First-principles data

Compound, Symmetry, Case, Functional, Remark, Result
bare Al(111), -, "ordered monolayer of the carboxylic acid C19H38O2 (R-COOH → RCOO* + ½ H2, R = octadecyl), 3.63 molecules per nm², 1 per cell", rev-vdW-DF2, this kind of calculation missed its lab check, "monolayer thickness (from the uncoated surface's top atom to the molecules', not counting H) 18.0 Å"
aqueous cleavage of the Ti-N bond of Ti(OOH)(OH)2-NHTi(OH)3 (a cluster model of titanium nitride in peroxide) by F⁻, -, "extra explicit waters: 3, etchant: 1 M, path: new group binds to the metal first", ωB97M-V/C-PCM//B3LYP-D4, "this method missed its lab check; includes the metal's uptake of water; the metal may hold too few waters; forms with a further bridge, which can be much lower, were left out", "Gibbs energy of the reactant complex relative to the separated reactants (25 °C) -7.0 kJ/mol; Gibbs energy of the first transition state relative to the separated reactants (Ti-F forms, 25 °C) 8.6 kJ/mol; Gibbs energy of the intermediate relative to the separated reactants (with the bond whole and a new group other than water on the metal, 25 °C) -47.1 kJ/mol; Gibbs energy of the second transition state relative to the separated reactants (Ti-N breaks, 25 °C) -27.3 kJ/mol; Gibbs energy of the product complex relative to the separated reactants (25 °C) -125.9 kJ/mol"
the reaction HCOOH* → HCO* + OH* on Pt(111), -, -, RPBE//rev-vdW-DF2, not checked against measurements, reaction energy (each species adsorbed separately) 0.81 eV
fluorinated monoclinic HfO2(-111) with a surface F density of 18.3 × 10¹⁴ cm⁻², -, "Co atom (bonded to 7 C) of intact adsorbed CoCp(CO)2, adsorbed at an areal density of 0.76/nm²", HSE06 ΔSCF on r2SCAN+rVV10 geometries, "not checked against measurements; the surface is metastable, as it has a lower form; a bond of the surface opens; less sure for a transition metal in a compound", core-level Co 2p3/2 binding-energy shift (relative to Co bonded to 7 C in gaseous CoCp(CO)2) 0.43 eV
the reaction SiH2Cl2* → SiH2Cl* + Cl* on Si-terminated tetragonal WSi2(112) precovered with 4.8 CH3 per nm², -, 1.24 nm² cell, RPBE//rev-vdW-DF2, "the barrier may be too high, as the path starts above the reactants' lowest state; the layer rearranges into a higher form than its reference, and a lower one may exist", "energy of the transition state relative to the gas-phase reactant 2.61 eV; energy of the transition state less that on the clean surface, both relative to the gas 1.83 eV"
first transition state in the aqueous oxidation of the Si-Si bond of SiF3-Si(OH)3 (a cluster model of silicon) by peracetic acid, -, "3 further explicit waters, etchant at 1 mol/L, multistep oxidation; at this point: Si-O forms and H transfer", ωB97M-V/SMD//B3LYP-D4, -, Si-Si Wiberg bond order (bond to the leaving group) 0.80; intrinsic atomic orbital charge on the central Si 1.54 e; intrinsic atomic orbital charge on the leaving Si 1.51 e; Si-O Wiberg bond order (forming bond) 0.22
interstitial O near the interface of HfO2/SiO2 on Si(001), -, "0.1 Å into the amorphous SiO2 from interface 2, the first interface of SiO2 with HfO2, bonded to 1 Hf + 1 O + 1 Si at charge 0, bonded to 1 Hf + 1 Si at charge -2", HISS, one site in one model; shallow levels aren't counted; the defect moves or rebonds away from this site; its depth differs with its charge, stable charge across the gap of Si -2 e
bare C54-phase TiSi2(001), -, "intact adsorbed TiBr4, adsorbed at an areal density of 0.64/nm²", r2SCAN on r2SCAN+rVV10 geometries, "the thin slab distorts; the surface is metastable, as it has a lower form; partly dissociated, with a bond stretched by over 18%", work function with the adsorbate 4.28 eV
a-In-Zn-O (cation ratio In:Zn = 1:2), -, H on metal at an O vacancy holding one H (charge -1; with two electrons trapped on metals), HSE06 on r2SCAN geometries, "such values missed their lab check, which had only other elements; a learned potential made the glass; most sites may ionize in a larger cell; some sites include a lasting rearrangement of the glass; most sites are probably less stable than at charge +1", size of the quadrupole coupling C_Q of ²H (mean over 24 sites) 0.054 MHz; size of the quadrupole coupling C_Q of ²H (lowest of 24 sites) 0.031 MHz; size of the quadrupole coupling C_Q of ²H (highest of 24 sites) 0.087 MHz; scatter (1σ) of the size of the quadrupole coupling C_Q of ²H (over 24 sites) 0.013 MHz; size of the quadrupole coupling C_Q of ²H (mean over the 3 sites where it's bonded to 2 In and 1 Zn) 0.042 MHz; size of the quadrupole coupling C_Q of ²H (mean over the 7 sites where it's bonded to 1 In and 1 Zn) 0.051 MHz
gas-phase insertion Si(CH3)3(N(CH3)2) + SiHCl → CH3N(CH3)Si(CH3)2SiHClCH3, -, -, PW6B95-D3(BJ)//ωB97X-D3(BJ), -, reaction enthalpy at 298 K -191.7 kJ/mol
C_1 on Ru(10-10), -, -, RPBE, not checked against measurements; the program warned about an electronic state; the slab's magnetism may be an artefact, adsorption energy from the free atom (negative if bound) -6.941 eV
Ni3Si, Pm-3m, "solute Ru atoms, Δμ_i ≤ 0 and vacancy E_f ≥ 0 as the only bounds on the rich limits, no limits from other compounds", optB86b-vdW on r2SCAN geometries, the same calculation in r2SCAN missed its lab check; this route is in doubt, "equilibrium activation energy of diffusion by Ni vacancies, from its most stable site (Ni-rich) 2.56 eV; equilibrium activation energy of diffusion by Ni vacancies, from its most stable site (Si-rich) 1.95 eV"
"germanium (100) surface, initially bare with p(2×2) buckled dimers, with 9.4 × 10¹⁴ S atoms/cm² adsorbed", -, lateral cell area of 1.28 nm², r2SCAN+rVV10, "a rebuilt layer, which a real surface needn't reach", number of broken back bonds in the cell 9
potassium-doped tetragonal Hf0.5Zr0.5O2 (space group P42/nmc) with K on 6.25% of its cation sites and compensating vacancies on 4.69% of its O sites, -, "0 GPa, Hf15Zr15K2O61 quasirandom supercell, single configuration", HSE06 on r2SCAN+rVV10 geometries, "not checked against measurements; a more distorted form of the stress-free polar phase is lower; the tetragonal cell is distorted, and is tetragonal only on average", highest filled level relative to the polar Pca21 phase's (aligned at the anions) -0.11 eV; lowest empty level relative to the polar Pca21 phase's (aligned at the anions) 0.52 eV
zinc-blende InP, F-43m, "In on P's site, charge +3, spin 1/2, about Cs symmetry, nucleus: In with 3 In at 2.87 to 3.06 Å and 2 P at 3.00 to 3.30 Å, part of the defect and with the most spin", hybrid DFT (HSE06), this charge is never the stable one; the isotropic part lacks core polarization, isotropic ¹¹⁵In hyperfine coupling a -452 MHz; axial ¹¹⁵In hyperfine coupling b (A∥ = a + 2b) 145 MHz
C2H2 adsorbed on Al/Co-terminated CoAl(110) precovered with 4.4 CO per nm², -, 0.91 nm² cell, rev-vdW-DF2, -, shortest bond from adsorbate C to surface Co 2.02 Å; shortest bond from adsorbate C to surface Al 2.05 Å; C-H bond length within the adsorbate 1.10 Å; C-C bond length within the adsorbate 1.38 Å